DFT results

With PET-MAD-S 1.6 (machine-learned potential), we obtain for LaSSb in P4/nmm, #129 a bulk modulus B of 71 GPa.
Calculations on MoN₄Na₂Si in I4̄, #82 (lattice fixed to that of Na₂GeMoN₄) with DFT (PBEsol) yield a bulk modulus B of 65 GPa.